Calculated properties

formula, case, theory, shortest Sc-Cl distance (center to ligand) [Å], longest Sc-Cl distance (center to ligand) [Å], Sc-O distance [Å], smallest Cl-Sc-Cl angle [degrees], largest Cl-Sc-Cl angle [degrees], smallest Cl-Sc-O angle [degrees]
gaseous ScCl3(thf), name: trichloro(tetrahydrofuran)scandium, ωB97X-D3(BJ), 2.298, 2.309, 2.103, 116, 120, 96